Simulation summary

Crystal & Symmetry & Theory & E$_{f}$ [eV per atom] & measured \\
\hline
trigonal PdTe$_{2}$ & P$\bar{3}$m1, trigonal & DFT (PBE) & -0.33 & formation enthalpy -75.75 kJ/mol (298.15 K, solution calorimetry) \\